First-principles data

* Zr3Ir2NiZnAl2 (space group Cm), Ta substituting for Zr (site 1 of 2), 1 in 9: LDA density of states within about 0.4 eV of the Fermi energy 0.555 states/eV per atom
* rhombohedral KNbO3 (space group R3m), As substituting for O, 1 in 21: HSE calculated widest DOS gap near the Fermi level EF 1.414 eV, calculated E_LUMO − E_HOMO 1.414 eV, total spin magnetic moment of the cell 1 Bohr magnetons, largest atomic spin magnetic moment 0.407 Bohr magnetons
* Ca₂PtAu (space group No. 11): r²SCAN+SOC density of states within about 0.2 eV of the Fermi energy 0.348 states/eV per atom
* ordered Ga₀.₂₅Al₀.₇₅Sb (space group No. 156), Ga-site Cd (Cd_Ga), 1 in 4: r²SCAN unit-cell edge length a 4.356 Å, c-axis length 14.45 Å, average bond length at the dopant site (4 nearest neighbors) 2.772 Å, ΔV/V (per-atom volumes) 0.906 %
* YTaN₂O (space group No. 26), neutral Y vacancy defect (Vac_Y), 40-atom cell, from the pure elements: GGA-PBEsol (remark: doubtful) defect formation energy 9.83 eV
* ordered Sn₀.₅Ge₀.₅Te (space group No. 5): r²SCAN unit-cell edge length a 7.551 Å, cell length b 13.68 Å, c-axis length 7.550 Å
* K₂TlInO₄ (space group No. 10), In-site Zn (Zn_In), 1 in 4: r²SCAN+rVV10 total spin magnetic moment of the cell 1 Bohr magnetons, largest atomic spin magnetic moment 0.188 Bohr magnetons
* ordered LaAs₀.₅Sb₀.₅ (space group No. 166), Sb-site P (P_Sb), 1 in 7: r²SCAN energy of substitution -0.40 eV
* Te₂O₃ClF (space group No. 1): HSE06+D3 volume per atom 18.6 A^3/atom
* Mg4CdHgZn2Se8 (space group Pm): GGA-PBEsol directionally averaged hole effective mass (harmonic mean) 0.294 m_e, mixing energy relative to Mg₂HgZnSe₄ and Mg₂CdZnSe₄ in the R3m structure 0.081 meV per atom
* Mg₂Ni₃As (space group No. 194): HSE (remark: doubtful: it includes the strain energy of another functional's geometry) enthalpy of formation -0.41 eV atom⁻¹
* Y2RuAgC (space group P4/mmm), B substituting for C, 1 in 6: SOGGA11 density of states within about 0.4 eV of the Fermi energy 0.506 states/eV per atom
* (112̄0)-oriented ZrPtGe surface (space group No. 186), 6.4 Å film: HSE calculated bandgap energy 0.00 eV
* Ag₂GaAl₆ (space group No. 12): GGA-PBEsol bulk modulus B 85 GPa
* GaAl6P6Sb (space group Cm), In substituting for Al (site 4 of 6), 1 in 18: SevenNet-0 (machine-learned potential) energy of substitution 0.65 eV
* (010)-oriented InAl₂NAs₂ surface (space group No. 8), 7.5 Å film: GGA-PBEsol specific surface energy 0.55 J m-2
* ordered ZnS₀.₂₅Te₀.₇₅ (space group No. 156), Te-site Sb (Sb_Te) (site 2 of 3), 1 in 12: AM05 (remark: doubtful: it includes the strain energy of another functional's geometry) energy of substitution 1.44 eV
* RbKAg₂Cl₆ (space group No. 2): GGA-PBEsol bulk modulus B 14 GPa
* Pd₂Au₂Al (space group No. 139), Al-site In (In_Al), 1 in 5: GGA-PBEsol energy of substitution 1.36 eV
* Fe₅Ga (space group No. 65): MACE-MPA-0 (machine-learned potential) bulk modulus B 174 GPa
* Ti₄Mo₃ (space group No. 166): r²SCAN volume per atom 16.1 A^3/atom
* In₂AlAs₃ (space group No. 4): evGW0@r²SCAN calculated widest DOS gap near the Fermi level EF 1.161 eV, calculated E_LUMO − E_HOMO 1.161 eV
* Mn₂Fe₂Co (space group No. 139), neutral Co antisite on the Fe site (Co_Fe), 25-atom cell: r²SCAN mean outward NN displacement Δr around the defect 0.005 Å, max. displacement of host atoms 0.116 Å
* Nb4ZnC2P (space group P-6m2), neutral Nb-on-Zn antisite, 32-atom cell, from the pure elements: PET-MAD-S 1.6 (machine-learned potential) defect formation energy 1.12 eV
* CaMg₁₄Zr (space group No. 123), neutral Mg vacancy defect (Vac_Mg) (site 1 of 5), 32-atom cell: r²SCAN mean outward NN displacement Δr around the defect -0.025 Å, max. displacement of host atoms 0.100 Å
* (101)-oriented CrRu₅Si₄ surface (space group No. 123), 8.5 Å film: GGA-PBEsol (remark: not the ground state) magnetic moment per atom 0.06 μB/atom
* (110)-oriented ordered Ge₀.₇₅Si₀.₂₅ surface (space group No. 122), 15.9 Å film, hydrogen-capped: HISS calculated minimum vertical band gap 1.718 eV
* ordered Sr₀.₂₅Ca₀.₇₅Au (space group No. 123), neutral Ca vacancy defect (Vac_Ca) (site 2 of 3), 32-atom cell, from the pure elements: vdW-DF2 (remark: doubtful: it includes the strain energy of another functional's geometry) defect formation energy 1.53 eV
* MoRh2Zn (space group P4/mmm), (110) surface, 3.9 Å film: r²SCAN+rVV10 density of states within about 0.2 eV of the Fermi energy 1.151 states/eV per atom
* K2S2O5 (space group P21/m), (010) surface, 12.3 Å film: r²SCAN IP 5.82 eV
* Nb₂Cr₃Fe (space group No. 166), Nb-site Ta (Ta_Nb), 1 in 8: r²SCAN energy of substitution -0.22 eV
* Mg2FeRh4Ge (space group P4/mmm), neutral Ge vacancy, 32-atom cell: GAM density of states within about 0.4 eV of the Fermi energy 0.451 states/eV per atom, spin polarization around the Fermi energy -7.66 %, total spin magnetic moment of the cell 18.37 Bohr magnetons, largest atomic spin magnetic moment 3.382 Bohr magnetons